Simulation summary

formula & symmetry & case & functional & remark & result \\
\hline
Dy$_2$HfO$_5$ & Cmcm, #63 & - & r²SCAN & - & shear modulus 52 GPa; Young's modulus 140 GPa \\
Cs$_2$HfO$_3$ & Cmcm, #63 & - & HSE06 & - & calculated band gap 5.53 eV \\
Y$_5$ScN$_6$ (131) & C2/m, #12 & - & r²SCAN & - & surface energy 1.12 J/m² \\
Sc$_3$Ge$_4$ & Cmcm, #63 & - & r²SCAN & - & volume 19.0 Å³ per atom \\
MgP$_4$ & P2$_1$/c, #14 & - & DD-r2SCANH & - & calculated band gap 1.29 eV \\
Sb$_8$Se$_3$S$_9$ & P$\bar{1}$, #2 & H$_\text{i}$ & the study of a defect (r2SCAN+rVV10, against HSE06's band edges) & - & defect's formation energy in mid-gap, under the growth that favours it 0.81 eV \\
ZrPd & Cmcm, #63 & - & r²SCAN & - & density 8.62 g/cm³; energy above competing phases -20 meV/atom; cohesive energy 5.57 eV/atom; states at Fermi level 0.51 per eV per atom \\
TiFe48Sn15 & Fmm2 & - & r²SCAN & - & density 8.31 g/cm³; energy above competing phases 83 meV/atom; cohesive energy 4.27 eV/atom; states at Fermi level 0.55 per eV per atom \\
Tl$_2$Ti$_2$O$_5$ & C2/m, #12 & - & r²SCAN & - & net moment 0.00 μB per atom \\
Li2IrGa & F-43m & (331) surface & r²SCAN & - & surface energy 1.14 J/m² \\
rhombohedral LaAlO$_3$ & R$\bar{3}$c, #167 & - & the study of doping limits (r2SCAN, against HSE06's band edges) & - & n-type doping limit below the conduction-band bottom 0.11 eV; p-type doping limit above the valence-band top 0.91 eV \\
IrCu$_{72}$Si$_{23}$ & P$\bar{6}$m2, #187 & - & r²SCAN & - & volume 11.7 Å³ per atom \\
hexagonal close-packed Tc (10$\bar{1}$1) & - & - & r²SCAN & - & surface energy 2.98 J/m² \\
Pb2Bi2Po2S3 & P-3m1 & - & r2SCAN+rVV10 & - & density 8.27 g/cm³; energy above competing phases 3 meV/atom; cohesive energy 3.25 eV/atom \\
BaPd3Ag2 & P6/mmm & (21-32) surface & r²SCAN & - & work function 3.78 eV \\
HgMnCl$_4$ & R$\bar{3}$m, #166 & - & r2SCAN+rVV10 & - & density 4.58 g/cm³; energy above competing phases 24 meV/atom; cohesive energy 2.81 eV/atom \\
Cr3GeC & Cmcm & (130) surface & the study of adsorption in BEEF-vdW (on RPBE's structures) & - & spread of the adsorption energy of H over BEEF-vdW's ensemble 0.08 eV \\
Ru$_{11}$IrO$_{48}$ & C2, #5 & - & r2SCAN+rVV10 & - & bulk modulus 17 GPa \\
MgGaGeN$_3$ (100) & Cc, #9 & - & r²SCAN & may be polar & surface energy 2.19 J/m² \\
Sc$_4$IrIn$_3$ & P4/mmm, #123 & - & r2SCAN+rVV10 & - & density 7.20 g/cm³; energy above competing phases 8 meV/atom; cohesive energy 4.73 eV/atom; states at Fermi level 0.43 per eV per atom \\
Hf$_4$ZrC$_4$ & I4/m, #87 & - & r²SCAN & - & net moment 0.00 μB per atom \\
BaSrV$_4$N$_8$ & P$\bar{3}$1m, #162 & - & r²SCAN & - & net moment 0.00 μB per atom \\
Co3Os4 & R-3m & - & r²SCAN & - & energy of formation 0.44 eV per atom \\
Y$_{16}$Si$_{31}$P & Fmm2, #42 & - & r²SCAN & - & bulk modulus 83 GPa \\
BaAlBO$_4$ & P2$_1$/c, #14 & - & r²SCAN & - & net moment 0.00 μB per atom \\
Ag2AuBr6 & P21/c & - & r2SCAN+rVV10 & - & density 5.89 g/cm³; energy above competing phases 24 meV/atom; cohesive energy 2.39 eV/atom; states at Fermi level 0.31 per eV per atom \\
Ca3Ga2P4 & C2/c & - & r²SCAN & - & energy of formation -1.05 eV per atom \\
SrHf7O15 & P-1 & - & DD-r2SCANH with spin-orbit coupling & - & excess of the least direct gap over the band gap by DD-r2SCANH 0.00 eV \\
BaIn$_2$ & Imma, #74 & - & r²SCAN & - & mean energy of a set of vacancies 1.10 eV \\
Nb$_3$Ge & P4$_2$/n, #86 & - & r²SCAN & - & shear modulus 69 GPa; Young's modulus 185 GPa \\
BaZnS$_2$ & Pnma, #62 & - & r²SCAN & - & binding energy of a hydrogen-like donor 32.0 meV; orbital radius of a hydrogen-like donor 13.2 Å; static permittivity that screens a point charge 17.2 \\
NiAs-type CoAs (10$\bar{1}$1) & - & - & r2SCAN+rVV10 & - & work function 4.82 eV \\